monoclinic InGaO<sub>3</sub>, (100) face, 12.7 Å thick / DFT (PBEsol) / specific surface energy: 0.51 J/m2